Calculated properties

Calculations on the gas-phase insertion Mo((CH3)3CN)2Cl2 + SiF2 → Mo((CH3)3CN)2(SiClF2)Cl with ωB97X-D3(BJ) yield a partial charge on the product's molybdenum atom (Hirshfeld scheme) of 0.59 e and a partial charge on the product's silicon atom (Hirshfeld scheme) of 0.33 e. Calculations on the gas-phase reaction Mo(MeCp)(CO)(NO) + Si(OH)(OSiH3)3 → MoH(OSi(OSiH3)3)(MeCp)(CO)(NO) (second reactant: a molecular model of a lone silanol; surface modeled: silica) with ωB97X-D3(BJ) (remark: the path may end in a higher isomer of the product) yield a partial charge on the product's molybdenum atom (Hirshfeld scheme) of 0.52 e. Calculations on the gas-phase oxidative addition Mo(EtCp)2 + HI → MoH(EtCp)2I with ωB97X-D3(BJ) yield a partial charge on the product's molybdenum atom (Hirshfeld scheme) of 0.39 e.